SbSeS (C2/m), on the lattice of BiSeS by PBE+D3(BJ) -> mean distance to the nearest neighbour 2.461 Å, mean distance from the Sb site to its first shell of neighbours 2.954 Å
RhPtPb4 (Cmme), +2% uniaxial strain along [100], other dimensions held by PBE -> mean distance to the nearest neighbour 2.971 Å, shortest distance from Pt to its first shell of neighbours 3.005 Å, longest distance from Pt to its first shell of neighbours 3.064 Å